Simulation summary

Task: estimate the PBEsol+DMFT result for Ti4CoAu (P4/mmm).
Answer: maximum long-time d-shell magnetic moment in the paramagnetic phase 0.305 μB, maximum equal-time d-shell moment 1.667 μB and mass enhancement factor 1.321

Task: estimate the PBEsol+DMFT result for HfTiGe (P4/nmm) (under biaxial strain of +3% in the (110) plane).
Answer: maximum long-time d-shell magnetic moment in the paramagnetic phase 0.263 μB, maximum equal-time d-shell moment 1.661 μB and mass enhancement factor 1.216

Q: What does PBEsol+DMFT give for MgFePd6 (P4/mmm) (-2% biaxial strain in the (001) plane)?
A: The maximum long-time d-shell magnetic moment in the paramagnetic phase is 2.922 μB and the maximum equal-time d-shell moment is 3.044 μB.

Task: estimate the PBEsol+DMFT result for Fe8Co4SiGe3 (P-43m).
Answer: maximum long-time d-shell magnetic moment in the paramagnetic phase 2.514 μB and maximum equal-time d-shell moment 2.721 μB

Task: estimate the PBEsol+DMFT result for Nd2MnReGa2 (P-4m2).
Answer: maximum long-time d-shell magnetic moment in the paramagnetic phase 3.129 μB and maximum equal-time d-shell moment 3.375 μB

Q: What does PBEsol+DMFT give for MnHgF2 (C2/m) (under biaxial strain of +3% in the (001) plane)?
A: The maximum long-time d-shell magnetic moment in the paramagnetic phase is 4.927 μB and the maximum equal-time d-shell moment is 4.934 μB.

Task: estimate the PBEsol+DMFT result for MgRuO4 (I4_1/a).
Answer: maximum long-time d-shell magnetic moment in the paramagnetic phase 1.155 μB and maximum equal-time d-shell moment 1.911 μB

Task: estimate the PBEsol+DMFT result for CrBiTe2 (R-3m) (at 1.5 gigapascals).
Answer: maximum long-time d-shell magnetic moment in the paramagnetic phase 3.073 μB and maximum equal-time d-shell moment 3.333 μB

Q: What does PBEsol+DMFT give for WPd4 (I4/m)?
A: The maximum long-time d-shell magnetic moment in the paramagnetic phase is 0.014 μB, the maximum equal-time d-shell moment is 0.769 μB and the mass enhancement factor is 1.028.

Task: estimate the PBEsol+DMFT result for CoNiPt2 (Pmm2).
Answer: maximum long-time d-shell magnetic moment in the paramagnetic phase 1.298 μB, maximum equal-time d-shell moment 1.806 μB and mass enhancement factor 2.373

Q: What does PBEsol+DMFT give for niobium diboride (P6_3/mmc) (constrained to the WB2 lattice)?
A: The maximum long-time d-shell magnetic moment in the paramagnetic phase is 0.000 μB, the maximum equal-time d-shell moment is 1.676 μB and the mass enhancement factor is 1.051.

Q: What does PBEsol+DMFT give for ZrTa4Mo (Amm2) (under biaxial strain of -3% in the (010) plane)?
A: The maximum long-time d-shell magnetic moment in the paramagnetic phase is 0.077 μB, the maximum equal-time d-shell moment is 1.736 μB and the mass enhancement factor is 1.015.